Simulation summary

crystal & symmetry & system & functional & remark & result \\
\hline
Al1 C1 Ta2 & #194 & vacancy-mediated cobalt diffusion, substitutional on the Al site, paired with V_Al & DFT-r2SCAN & - & QTAIM (Bader) net atomic charge of Co at the saddle point -0.67 e; magnetic moment of Co at the transition state 1.78 μ_B; relaxation volume at the saddle point -0.8 Å³; d$_{min}$(Co-Al) at the TS 2.51 angstrom; d$_{min}$(Co-Ta) at the TS 2.52 angstrom \\
gas-phase dissociation HfMeF2⁻ → HfMeF⁻ + F & - & - & ωB97M-V//ωB97X-D3(BJ) & not checked against measurements & 0 K dissociation energy 7.13 eV \\
gaseous germanium dichloride (GeCl2) & - & Cl atom (bonded to Ge; one of 2 alike), isolated molecule & HSE06 ΔSCF on r2SCAN+rVV10 geometries & - & vacuum-referenced Cl 2p3/2 core-level binding energy calibrated against one experimental peak 205.61 eV; E$_{B}$(Cl 2p3/2) − E$_{B}$(Cl 2p3/2, Cl bonded to H in HCl gas) -1.78 eV \\
borophosphosilicate glass with three B and two P to 14 Si (modelled as Si28B6P4O75) & - & reaction B-O + H2O → B-OH + H-O of one molecule with one B-O bond, at one 1.37 Å bond picked as typical, with the attacked B bonded to 3 O, and the leaving O to 1 B and 1 Si at an angle of 138° to the bond & PBE0-D3(BJ) on r2SCAN+rVV10 geometries & not checked against measurements; the glass is a bond-switching model & encounter complex energy relative to the infinitely separated molecule and glass -0.44 eV \\
the reaction Si3H8* → SiH3SiH2SiH2* + H* on Si-terminated Mo5Si3(110) & - & - & harmonic transition-state theory on rev-vdW-DF2 & this method missed its lab check on barriers; a bond is so stretched that an adsorbate may be little more than its pieces; it probably has a faster way to split; no saddle, as the path falls straight to the products; a reactant or product has no intact minimum; further bonds break past the saddle & base-10 logarithm of the per-site reverse rate constant in s⁻¹ at 300 °C and unit coverages 8.8 \\
w-GaN:Y with Y at 4.17% of cation sites & - & 0 GPa, Ga$_{46}$Y$_{2}$N$_{48}$ quasirandom supercell, single configuration & r2SCAN+rVV10 & this method missed its lab check & ε$_{∞}$ perpendicular to c 5.49; ε$_{∞}$,∥ 5.64 \\
B-substituted m-phase HfO$_{2}$ (P21/c) with a B cation fraction of 6.25% and a compensating O-vacancy fraction of 1.56% & - & 0 GPa, Hf$_{30}$B$_{2}$O$_{63}$ quasirandom supercell, single configuration & HSE06 on r2SCAN+rVV10 geometries & not checked against measurements & ΔE$_{HOMO}$ relative to the polar Pca2_1 phase, aligned at the anions -0.08 eV; anion-aligned conduction band edge, with the polar Pca21 phase's conduction band edge as zero -0.01 eV \\
fluorinated β-Ga2O3(010), with 11.6 F per nm² & - & reaction Ga* + 3 F* + 3 SiI4(g) → Ga vacancy + GaI3(g) + 3 SiFI3(g) at a top Ga atom (originally bonded to 3 F and 2 O), 1.37 nm² cell & ωB97M-V//r2SCAN+rVV10 & r2SCAN+rVV10 missed its lab check on which materials etch; the surface is metastable, as it has a lower form & overall energy of reaction per atom etched 1.46 eV \\
AlCl3 adsorbed on AlN(10-10), with one F on each top Al and one H on each top N & - & coverage 1.08 per nm², intact & r2SCAN+rVV10 & - & E$_{def}$(surface) 0.19 eV; adsorbate preparation energy 0.34 eV; E$_{int}$ between the deformed adsorbate and surface -1.93 eV; nonlocal dispersion contribution to the adsorption energy -0.35 eV; ZPE change on adsorption 0.03 eV; highest harmonic wavenumber of the adsorbate 606 cm^-1 \\
Zn-substituted m-phase Hf$_{0.5}$Zr$_{0.5}$O$_{2}$ (P21/c) with a Zn cation fraction of 6.25% and a compensating O-vacancy fraction of 3.12% & - & 0 GPa, Hf$_{15}$Zr$_{15}$Zn$_{2}$O$_{62}$ quasirandom supercell, single configuration & DFT-HSE06 & - & tr(ε^S)/3 (static, relative) 17.7; minimum principal static dielectric constant (clamped, constant strain) 15.3; middle principal static relative permittivity at fixed strain 18.4; greatest principal value of the static relative permittivity tensor at zero strain change 19.4 \\
calcium- and hafnium-codoped wurtzite GaN, with 16.7% and 16.7% of cation sites occupied, respectively & - & 0 GPa, Ga$_{32}$Ca$_{8}$Hf$_{8}$N$_{48}$ quasirandom supercell, single configuration & r2SCAN+rVV10 & - & mean basal-plane Born effective charge of N (⊥ c) -2.76 e; Z*$_{33}$(N), mean, with axis 3 along c -2.89 e \\
amorphous multicomponent oxide with In, Ga and Zn cations in a mole ratio of 5:1:3 & - & O atom (of a hydroxyl; neighbours Zn at 2.03 Å (which has 3 O), In at 2.18 Å (5 O), In at 2.36 Å (6 O); H at 1.002 Å; 1.0 Å from the defect) at interstitial H (charge -1; as a hydroxyl; nearest metals Zn at 2.4 Å, In at 2.6 Å, Zn at 2.6 Å, In at 2.7 Å and Zn at 2.9 Å) & HSE06 on r2SCAN geometries & such values missed their lab check; a learned potential made the glass; it may ionize in a larger cell; metals trap two of the electrons, and in HSE06 such forms are almost never as stable as charge +1; includes a lasting rearrangement of the glass & nuclear quadrupole coupling constant C_Q of ¹⁷O -3.98 MHz; η$_{Q}$ 0.58 \\